| compound | symmetry | functional | μ_n in the basal plane of a hexagonal, trigonal or tetragonal structure [cm²/Vs] |
|---|---|---|---|
| Föppl-structure Li2O2 | - | PBEsol, with HSE06's band energies | 12 |
| Na2CdSiO4 | I-42m | PBEsol, with HSE06's band energies | 74 |